Calculated properties

copper (Cu) [Fm-3m], interstitial bromine atom, non-ground-state site, Br occupying an Cu site and displacing its Cu, CN 9 (Cu), host Cu off lattice sites, d = 0.53 Å to nearest ideal Cu site; PBEsol on rescaled r2SCAN geometries (remark: not checked against measurements; the small cell strains the interstitial, raising its energy); energy above the r2SCAN most stable configuration, 6-fold Cu-coordinated Br with host Cu shifted from its lattice positions, ZPE not included 0.09 eV
niobium diboride (NbB$_{2}$) [P6/mmm], interstitial chlorine atom, competing low-energy geometry, Cl–B coordination number 2, d(Cl–nearest ideal B site) = 1.11 Å; r2SCAN+rVV10 on rescaled r2SCAN geometries (remark: not checked against measurements; the real crystal is probably full of vacancies, unlike this ideal one; the small cell strains the interstitial, raising its energy); energy relative to the most stable r2SCAN site (Cl with 1 B neighbors) excluding zero-point energy 0.27 eV